Calculated properties

| Compound | Space group | Theory | Result |
|---|---|---|---|
| sodium sulfocyanate | R3m | HSE06, of the electrons alone, at long wavelengths | double refraction 0.360; optical refractive index 1.587 |
| rhombohedral caesium lead fluoride | - | HSE06 | calculated direct gap E_g^dir 4.82 eV |